{"compound": "Sr₂ZrO₄", "space_group": "Pbam", "system": "vacancy on the oxygen sublattice (VO), Wyckoff position 4g (0.21, 0.05, 0)", "method": "r2SCAN with HSE06 band edges", "remark": "further charges may be stable", "emission width at 300 K (hole capture at charge +1) [eV]": 0.61}
{"compound": "ordered CdGeAs₁.₅P₀.₅", "space_group": "C2", "system": "germanium on the cadmium site (GeCd)", "method": "r2SCAN+rVV10 with HSE06 band edges", "remark": "further charges may be stable", "emission width at 300 K (hole capture at charge +1) [eV]": 0.27}